Calculated properties

La₃Pt₂Cu₄, thin film exposing the (001) face, about 8 Å thick ({10-11} on the underlying hexagonal axes) by r2SCAN -> work function 3.17 eV
MgTaRuIr [F-43m], Li on the Mg site, 1 in 8 by r2SCAN (remark: doubtful) -> substitutional energy 0.41 eV
Sc₆MoAs₂ [P-62m] by OFR2 (remark: doubtful: it includes the strain energy of another functional's geometry) -> formation enthalpy -0.70 eV atom⁻¹
La₂ZrRuAs₂O₂ [P-4m2] by r2SCAN -> length of lattice vector a 4.064 Å, lattice constant c 9.443 Å, density ρ 6.942 g/cm³, mean nearest-neighbor separation 2.510 Å, average distance d_avg from Zr to the 8 nearest atoms 2.761 Å
NaScBi₂O₆ [R3] by r2SCAN0 -> calculated HOMO-LUMO energy gap ΔEHL 3.019 eV
BaSO4 [Pnma], neutral Ba vacancy, 48-atom cell by optB88-vdW -> net magnetic moment of the simulation cell (spin only) 2 μ_B, maximum atom-resolved spin moment 0.177 μ_B
Co4Ni [Immm], (001) surface, 12.2 Å film by r2SCAN (remark: doubtful: it includes the strain energy of another functional's geometry) -> surface formation energy 2.69 J/m2
Sc₄AgZnGa₂ [R-3m], Ta on the Sc site (8-fold site), 1 in 16 by r2SCAN -> substitutional energy 1.74 eV